Compound; Space group; Case; Functional; Remark; Surface formation energy [J/m2]
Ta2Nb3N5; Amm2; (010) surface, 22.2 Å film; WC; doubtful: it includes the strain energy of another functional's geometry; 3.53
Ga2NAs; P3m1; (11-20) surface, film thickness 3.6 Å; PET-OMat-S (machine-learned potential); -; 0.01
WNi; P4/mmm; (110) surface, 9.4 Å film; PET-OMat-S (machine-learned potential); -; 2.74
Ta2O5; Cmmm; (010) surface, film thickness 6.5 Å; SCAN; doubtful: it includes the strain energy of another functional's geometry; 0.84
Co2Mn; P-3m1; (0001) surface, film thickness 5.9 Å; DFT (PBE); doubtful: it includes the strain energy of another functional's geometry; 2.15
NbWO4; Cmmm; (010) surface, film thickness 10.6 Å; DFT (PBE); doubtful: it includes the strain energy of another functional's geometry; 1.14
BiCu; P6_3/mmc; (11-20) surface, film thickness 6.5 Å; DFT (PBEsol); -; 0.75
chalcopyrite InCuSe2; -; (110) surface, film thickness 4.1 Å; DFT-LDA; doubtful: it includes the strain energy of another functional's geometry; 0.54
ordered In0.5Ga0.5Sb; P3m1; (11-20) surface, film thickness 4.4 Å; PBE+D3(BJ); doubtful: it includes the strain energy of another functional's geometry; 0.50
BaHfSbBi; R3m; (11-20) surface, film thickness 6.6 Å; DFT (PBE); -; 0.61
NiAsP; Pca2_1; (010) surface, film thickness 16.7 Å; DFT (PBEsol); -; 0.98
AuPd; R-3m; (11-20) surface, film thickness 5.7 Å; SevenNet-l3i5 (machine-learned potential); -; 1.37
VTa2C3; P-3m1; (10-10) surface, film thickness 8.1 Å; PET-OMat-S (machine-learned potential); -; 3.01
NbTaO5; Pmn2_1; (100) surface, film thickness 3.8 Å; DFT-LDA; -; 0.74
LiC; Immm; (100) surface, 7.3 Å film; DFT-LDA; doubtful: it includes the strain energy of another functional's geometry; 0.60
wurtzite GaN; P63mc; (10-10) surface, 13.8 Å film; DFT (PBEsol); -; 1.78